Simulation summary

## atomic Cl adsorbed on θ-TaN(0001), with a full layer of NH in the places of the next N, θ = 1.12 nm⁻²
r²SCAN+rVV10 results
remark: an idealized termination
slab deformation energy: 0.26 eV
interaction energy between the deformed adsorbate and the deformed surface: -2.87 eV
dispersion component of the adsorption energy from the nonlocal correlation functional: -0.11 eV
adsorption ΔZPE: 0.02 eV
highest harmonic vibrational frequency of the adsorbate: 175 1/cm

## NH3 adsorbed on hydroxylated β-Ga2O3(010) with 5.8 terminal OH and 5.8 bridging OH per nm², associative (non-dissociative) adsorption at 0.73 nm⁻²
r²SCAN+rVV10 results
slab deformation energy: 0.48 eV
adsorbate preparation energy: 0.01 eV
interaction energy between the deformed adsorbate and the deformed surface: -1.69 eV
dispersion component of the adsorption energy from the nonlocal correlation functional: -0.18 eV
adsorption ΔZPE: 0.14 eV
highest harmonic vibrational frequency of the adsorbate: 3570 1/cm

## AlMe2(OiPr) adsorbed on hydroxylated hexagonal La2O3(0001), with 10.0 OH per nm², associative (non-dissociative) adsorption at 0.83 nm⁻²
r²SCAN+rVV10 results
remark: one of several forms of this termination; the surface is metastable, as it has a lower form
slab deformation energy: 0.68 eV
adsorbate preparation energy: 1.00 eV
interaction energy between the deformed adsorbate and the deformed surface: -4.63 eV
dispersion component of the adsorption energy from the nonlocal correlation functional: -0.56 eV

## MoOCl4 adsorbed on Co(0001) precovered with 1 ML H in fcc hollows, associative (non-dissociative) adsorption at 1.19 nm⁻²
r²SCAN+rVV10 results
slab deformation energy: 0.03 eV
adsorbate preparation energy: 0.08 eV
interaction energy between the deformed adsorbate and the deformed surface: -1.14 eV
dispersion component of the adsorption energy from the nonlocal correlation functional: -0.53 eV
adsorption ΔZPE: 0.00 eV
highest harmonic vibrational frequency of the adsorbate: 1063 1/cm

## ZnEt2 adsorbed on bare NiSi(010), in the setting Pnma, whose b is the shortest axis, associative (non-dissociative) adsorption at 0.44 nm⁻²
r²SCAN+rVV10 results
remark: the thin slab distorts; the surface is metastable, as it has a lower form; at best metastable, as a reacted form is lower in r2SCAN+rVV10
slab deformation energy: 0.27 eV
adsorbate preparation energy: 1.34 eV
interaction energy between the deformed adsorbate and the deformed surface: -3.08 eV
dispersion component of the adsorption energy from the nonlocal correlation functional: -0.53 eV

## HNEt2 adsorbed on amorphous HfO2 with 6.7 OH per nm², coverage 0.84 per nm², intact
r²SCAN+rVV10 results
remark: one small patch, and a learned potential made the glass
slab deformation energy: 0.28 eV
adsorbate preparation energy: 0.09 eV
interaction energy between the deformed adsorbate and the deformed surface: -1.79 eV
dispersion component of the adsorption energy from the nonlocal correlation functional: -0.54 eV

## CoCp2 adsorbed on TiN(111), with a full layer of O in the places of the next N, and H on one O in three, associative (non-dissociative) adsorption at 1.08 nm⁻²
r²SCAN+rVV10 results
remark: an idealized termination
slab deformation energy: 0.01 eV
adsorbate preparation energy: 0.02 eV
interaction energy between the deformed adsorbate and the deformed surface: -0.93 eV
dispersion component of the adsorption energy from the nonlocal correlation functional: -0.50 eV

## H2O2 adsorbed on the α-cristobalite SiO2 (101) surface with 2.4 OSiMe3 nm⁻² and 2.4 OH nm⁻², associative (non-dissociative) adsorption at 0.61 nm⁻²
r²SCAN+rVV10 results
remark: one of several forms of this termination; at best metastable, as a reacted form is lower in r2SCAN+rVV10
slab deformation energy: 0.13 eV
adsorbate preparation energy: 0.07 eV
interaction energy between the deformed adsorbate and the deformed surface: -1.03 eV
dispersion component of the adsorption energy from the nonlocal correlation functional: -0.19 eV
adsorption ΔZPE: 0.08 eV
highest harmonic vibrational frequency of the adsorbate: 3542 1/cm

## atomic O adsorbed on bare α-MoO3(010), coverage 0.77 per nm²
r²SCAN+rVV10 results
slab deformation energy: 1.37 eV
interaction energy between the deformed adsorbate and the deformed surface: -3.45 eV
dispersion component of the adsorption energy from the nonlocal correlation functional: -0.11 eV
adsorption ΔZPE: 0.09 eV
highest harmonic vibrational frequency of the adsorbate: 993 1/cm

## HF on GaAs(100) (2×2) with As dimers each bearing a single H, associative (non-dissociative) adsorption at 0.78 nm⁻²
r²SCAN+rVV10 results
slab deformation energy: 0.01 eV
adsorbate preparation energy: 0.01 eV
interaction energy between the deformed adsorbate and the deformed surface: -0.34 eV
dispersion component of the adsorption energy from the nonlocal correlation functional: -0.08 eV
adsorption ΔZPE: 0.04 eV
highest harmonic vibrational frequency of the adsorbate: 3687 1/cm

## AlMe2(OiPr) adsorbed on Si(100)-(2×1), with one H on each dimer atom, associative (non-dissociative) adsorption at 0.85 nm⁻²
r²SCAN+rVV10 results
remark: at best metastable, as a reacted form is lower in r2SCAN+rVV10
slab deformation energy: 0.02 eV
adsorbate preparation energy: 0.05 eV
interaction energy between the deformed adsorbate and the deformed surface: -0.62 eV
dispersion component of the adsorption energy from the nonlocal correlation functional: -0.37 eV

## NF3 on freestanding 1L-MoS2, associative (non-dissociative) adsorption at 0.72 nm⁻²
r²SCAN+rVV10 results
slab deformation energy: 0.00 eV
adsorbate preparation energy: 0.00 eV
interaction energy between the deformed adsorbate and the deformed surface: -0.17 eV
dispersion component of the adsorption energy from the nonlocal correlation functional: -0.14 eV
adsorption ΔZPE: 0.01 eV
highest harmonic vibrational frequency of the adsorbate: 1037 1/cm